| Crystal | Symmetry | System | Method | Remark | Result |
|---|---|---|---|---|---|
| ordered Sn0.5Ge0.5S0.5Te0.5 | Pm | +1% biaxial strain in the (100) plane | PBEsol | - | longest distance from Sn to its first shell of neighbours 3.262 Å; strain normal to the (100) plane -0.772 % |
| SnSi2 | Imma | -1.5% biaxial strain in the (001) plane | r²SCAN | - | longest distance from Sn to its first shell of neighbours 2.753 Å; strain normal to the (001) plane 1.288 % |
| BaSnZnSb2 | Cmc2_1 | at 3 GPa | r²SCAN | - | longest distance from Sn to its first shell of neighbours 2.977 Å; change in volume -7.225 % |
| In8SnPb | C2/m | -1.6% biaxial strain in the (010) plane | r²SCAN | - | longest distance from Sn to its first shell of neighbours 3.761 Å |
| Cu2ZnSnS3Se | P1 | +1% uniaxial strain along [010] | r²SCAN | - | longest distance from Sn to its first shell of neighbours 2.547 Å; mean transverse strain -0.382 % |
| ordered Sn0.125Si0.875 | Pmm2 | at 1 GPa | r²SCAN | - | longest distance from Sn to its first shell of neighbours 2.558 Å; change in volume -1.111 % |
| HfSn2 | Cmcm | -1.5% biaxial strain in the (001) plane | r²SCAN | - | longest distance from Sn to its first shell of neighbours 3.556 Å; strain normal to the (001) plane 1.447 % |
| alpha-SnS | Pnma | +1.5% biaxial strain in the (001) plane | HSE06 | - | longest distance from Sn to its first shell of neighbours 2.664 Å; strain normal to the (001) plane -1.937 % |
| Cd2Sn2AsSb3 | C2 | -1.5% uniaxial strain along [100] | r²SCAN | - | longest distance from Sn to its first shell of neighbours 2.837 Å; mean transverse strain 0.480 % |
| NaSnBr3 | Cmc2_1 | +0.5% biaxial strain in the (010) plane | r²SCAN+rVV10 | - | longest distance from Sn to its first shell of neighbours 3.284 Å; strain normal to the (010) plane -0.464 % |
| Ag2ZnSnS4 | Pc | -0.75% biaxial strain in the (001) plane | HSE06 | - | longest distance from Sn to its first shell of neighbours 2.408 Å; strain normal to the (001) plane 0.808 % |
| SnTaNbO6 | Cm | +1% biaxial strain in the (001) plane, other dimensions held | HSE06 | doubtful: two programs disagree under PBEsol | longest distance from Sn to its first shell of neighbours 3.040 Å |
| Mn2SnS4 | Cmmm | - | HSE06 | - | longest distance from Sn to its first shell of neighbours 2.556 Å |
| K2Li2SnTe4 | Fmm2 | - | r²SCAN | - | longest distance from Sn to its first shell of neighbours 2.785 Å |
| ordered Sn0.5Ge0.5O2 | Pmmm | - | HSE06 | - | longest distance from Sn to its first shell of neighbours 2.065 Å |
| ottemannite Sn2S3 | - | -0.5% biaxial strain in the (001) plane | r²SCAN+rVV10 | - | longest distance from Sn to its first shell of neighbours 3.408 Å; strain normal to the (001) plane 0.556 % |
| ordered Sr0.5Ca0.5Rh2Sn2 | Cmmm | -1.5% uniaxial strain along [001] | r²SCAN | - | longest distance from Sn to its first shell of neighbours 2.959 Å; mean transverse strain 0.424 % |
| Sc6Sn2SiTe3 | C2/m | at 1 GPa | r²SCAN | - | longest distance from Sn to its first shell of neighbours 2.875 Å; change in volume -1.505 % |
| ZnCdSn3O8 | Cm | +1.5% uniaxial strain along [010] | r²SCAN | - | longest distance from Sn to its first shell of neighbours 2.124 Å; mean transverse strain -0.411 % |
| SnBr2 | C2/m | at 4 GPa | r²SCAN+rVV10 | - | longest distance from Sn to its first shell of neighbours 2.963 Å; change in volume -11.76 % |
| Sn2GePb5 | Pm | +4.5% biaxial strain in the (001) plane | PBEsol | - | longest distance from Sn to its first shell of neighbours 3.034 Å; strain normal to the (001) plane -3.534 % |
| IrSnTe4 | C2/m | +4.5% uniaxial strain along [001] | r²SCAN | - | longest distance from Sn to its first shell of neighbours 3.024 Å; mean transverse strain -1.436 % |
| Au3Sn6BiSb2 | C2/m | +1.5% uniaxial strain along [001] | r²SCAN | - | longest distance from Sn to its first shell of neighbours 3.146 Å |
| In2SnTeO8 | Cmmm | at 4 GPa | HSE06 | - | longest distance from Sn to its first shell of neighbours 2.132 Å; change in volume -2.168 % |